V₈Mo₄Cr [C2/m] by r2SCAN meta-GGA => DOS(E_F) 1.03 per eV per atom
Cs₂Li₂TiS₄ [P4₂/mcm] by r²SCAN + SOC => hole-band spin splitting 0.00 meV, coefficient α of the SOC-induced valence-band spin splitting 0.00 eV Å, CB spin splitting 0.00 meV, SOC-induced spin-splitting parameter α (conduction band) 0.00 eV Å
ZnP3 [Pmmn] by r2SCAN meta-GGA => daylight transmission at 10 nm thickness 69 %, bandwidth of hyperbolic dispersion 1.72 eV, mean imaginary dielectric constant ε₂ due to interband transitions at wavelengths of 800 to 2500 nm 0.23
Ca₂Pt₄InGa₃ [P4̄m2] by r2SCAN meta-GGA => elastic constant C11 128 GPa, elastic constant C12 97.0 GPa, elastic constant C13 104 GPa, elastic constant C33 175 GPa, elastic constant C44 37.2 GPa, elastic constant C66 43.0 GPa
Cu₄HfSe₄ [I4̄2m] by r²SCAN + SOC => hole-band spin splitting 0.00 meV, CB spin splitting 0.00 meV
AgGa₉Al₂ [C2/m] by r2SCAN meta-GGA => elastic constant C46 14.2 GPa
Cu₇Ag [Cmmm] by r2SCAN meta-GGA => shear modulus 47.4 GPa, elastic modulus 129 GPa, Poisson's ratio ν 0.36, density ρ 9.41 g/cc, bulk modulus under hydrostatic loading 153 GPa, elastic anisotropy index Aᵁ 2.1
Ba4CaZn [P4/mmm] by r2SCAN meta-GGA => formation energy -0.07 eV per atom